Simulation summary

HSEsol predicts that Hf on Al's site next to Mg on Al's site in α-Al2O3 (space group R-3c) (in its lowest form at each charge) (remark: not checked against measurements) has a transition level above valence band (+1/0) of 0.34 eV, a pressure coefficient of the transition level's height above the valence band (+1/0) of -7 meV/GPa and a pressure coefficient of the transition level's depth below the conduction band (+1/0) of 56 meV/GPa.
DD-PBE0 gives the fluorine-on-oxygen substitutional defect in amorphous indium-gallium-zinc oxide (In:Ga:Zn molar ratio of 1:4:1) (O site originally coordinated by three Ga at 1.82, 2.03 and 2.18 Å and one In at 2.34 Å) (remark: a learned potential made the glass; not checked against measurements; one site in one model) a transition level below conduction band (+1/-1) of 0.23 eV.
ωB97M-V//r2SCAN+rVV10 gives SiH₂Cl₂ adsorbed at the bare (101̄0) face of β-Si₃N₄ (non-dissociative adsorption, θ = 0.76 nm⁻²) (remark: not checked against measurements; at best metastable, as a reacted form is lower in r2SCAN+rVV10) an adsorption energy (negative if bound) of -1.12 eV.
HSE06 predicts that O interstitial near the SiO₂–Si(111) interface (0.7 Å into the Si from interface 1, bonded to 2 Si at charge 0, bonded to 2 Si at charge -2) (remark: one site in one model; one charge is only metastable; its rebonding leaves an atom further out short of a bond; this method missed its lab check; includes rebonding) has a vertical level above valence band of Si (charge -1 to 0) of 0.41 eV, a relaxation energy after the vertical transition (charge -1 to 0) of 3.17 eV and a mass-weighted displacement ΔQ between the charge states (0/-1) of 11.0 amu^½ Å.
PBEsol on r2SCAN geometries predicts that a neutral single vacancy in Al (space group Fm3̄m) (remark: not checked against measurements) has a formation energy of 0.69 eV.
harmonic transition-state theory on RPBE//rev-vdW-DF2 gives the reaction TiCpCl3* → TiCl3* + (Cp)* on Si-terminated C54-TiSi2(111) precovered with 3.3 (Cp) per nm² (slab area 1.82 × 10⁻¹⁴ cm² per cell) (remark: only an estimate, as no saddle converged; may be too fast, as any rise to the separated fragments isn't counted) a log10 of the reaction probability per collision from the gas (300 °C, if the layer doesn't block it) of -35.0.
CCSD(T)//ωB97X-D3(BJ) predicts that the homogeneous gas reaction in which Pt(CH₂CHCH₂)₂ oxidatively adds HBr to afford PtH(CH₂CHCH₂)₂Br (remark: the same calculation in ωB97M-V missed its lab check on activation energies; its basis overbinds saddles with such heavy atoms, so the barrier is probably too low) has an activation enthalpy at 298 K (from separated reactants, singlet path) of 49.5 kJ/mol.
r2SCAN molecular dynamics predicts that the recoil ejection of Zn from the surface of unterminated wurtzite-phase ZnO(101̄0) (momentum imparted along the outward normal to Zn lying 0.34 Å below the uppermost atom and held to the surface by 3 Zn-O bonds, 1.34 nm² surface cell at 0 K) (remark: not checked against measurements) has a threshold recoil energy of 9.59 eV and a ratio of the threshold recoil energy to the frozen-atom removal energy of 1.49.